Simulation summary

According to one-shot HSE06 on r2SCAN+rVV10 orbitals and geometries, a Pca2_1 HfO2 (010) slab in vacuum (4 cation layers) (polar c axis, 2 O replaced with F (2 F per O) on each face of a 26 Å² surface cell) (remark: this method missed its lab check; it may have no barrier to the lower form; only metastable; the k-mesh can miss a band edge) has an ionisation energy (from the bulk band edge, face with the higher vacuum level) of 10.85 eV and an ionisation energy (from the bulk band edge, face with the lower vacuum level) of 8.54 eV.
According to r2SCAN+rVV10, a Pca2_1 Hf0.5Zr0.5O2 (010) slab in vacuum (8 cation layers) (c-axis polarization, alternating hafnium and zirconium planes, H2O uptake of 2 per 27 Å² per side) (remark: not checked against measurements; sensitive to the arrangement of H; the k-mesh can miss a band edge) has an ionisation energy (mean of both faces) of 7.01 eV, an electron affinity (mean of both faces) of 2.42 eV and a calculated band gap (counting any surface states) of 4.59 eV.
At the r2SCAN+rVV10 level, a free-standing (100) film of 6 cation layers cut from polar orthorhombic (Pca21) ZrO2 (polar axis c, bare) (remark: not checked against measurements; the k-mesh can miss a band edge) shows an ionisation energy (mean of both faces) of 7.57 eV, an electron affinity (mean of both faces) of 3.57 eV and a calculated band gap (counting any surface states) of 4.01 eV.